Computed values

Formula	Space group	Theory	Result
Ca$_2$Ni$_3$Zn$_2$ intermetallic	C2/m	r2SCAN	interband ε2 (0.5 eV) 62; interband ε2 (0.75 eV) 40; interband ε2 (1 eV) 35; interband ε2 (1.25 eV) 28; interband ε2 (1.5 eV) 25; interband ε2 (2 eV) 18
SrCa$_2$LaCu intermetallic	P4/mmm	r2SCAN	interband ε2 (3 eV) 4.4; interband ε2 (5 eV) 3.1
hexagonal zinc metatitanate	-	r2SCAN	hole mass (in the ab plane) 1.8 m_e; hole mass (along c) 1.7 m_e
Au3Ga	Imm2	r2SCAN	interband ε2 (0.5 eV) 55; interband ε2 (0.75 eV) 56; interband ε2 (1 eV) 37; interband ε2 (1.25 eV) 30; interband ε2 (1.5 eV) 22; interband ε2 (2 eV) 11
Sr$_3$Rh$_4$Al$_{12}$ intermetallic	P6$_3$/mmc	r2SCAN	mean interband ε2 from 800 to 2500 nm 32
CoRhP	P4/nmm	r2SCAN	mean Bader basin volume (Co) 9.2 Å³; mean Bader basin volume (Rh) 14.3 Å³; mean Bader basin volume (P) 11.9 Å³
europium vanadium molybdenum oxide (Eu$_2$VMoO$_6$)	P$\bar{1}$	HSE06	calculated least direct gap 0.18 eV
alpha-Na$_3$UO$_4$	-	HSE06	calculated band gap 3.7 eV